Compound, Space group, System, Method, Remark, Result
NaCl-type ScS, -, "+4.5% equibiaxial strain in (111), other strain components zero", DFT-PBE, -, average nearest-neighbor distance 2.690 Å; minimum first-shell distance around Sc 2.690 Å; longest Sc–neighbour distance in the first coordination sphere 2.690 Å
indium gallium aluminum phosphide (InGaAl2P4), #160, under uniaxial strain of +0.75% in the [0001] direction, DFT-PBEsol, -, V/N 21.6 Å3/atom
magnesium zinc oxide (MgZn5O6), #146, -1% biaxial strain parallel to (0001), rigid-ion Morse (force field), -, strain-induced change in total energy 1.342 meV atom⁻¹; mean in-plane stress σ∥ (positive = tensile) -1.872 GPa
bismuth vanadium telluride (BiVTe4), #10, -, DFT-PBEsol, -, unit-cell parameter a 5.983 Å; b-axis length 3.786 Å; unit cell dimension c 7.607 Å; calculated density 7.447 g/cm³; average nearest-neighbor distance 2.742 Å; β (conventional cell) 94.59 °
Ge1 O6 Si1 W1, #3, -, DFT-PBEsol, doubtful: it includes the strain energy of another functional's geometry, formation energy per atom -2.02 eV atom⁻¹
C1 Hf1 N1 Ta1, #123, -, PET-OMAD-S (machine-learned potential), -, formation energy per atom -1.28 eV atom⁻¹
bismuth antimonide (Bi3Sb), #6, -, DFT-PBEsol, without LO-TO splitting, maximum zone-center phonon frequency (no LO-TO splitting) 119 cm^-1
hafnium zirconium sulfide (HfZrS4), -, "sheet, uniaxial Δa/a0 = +3.6%, with a the shortest lattice vector", DFT-r2SCAN, -, ionization potential 6.76 eV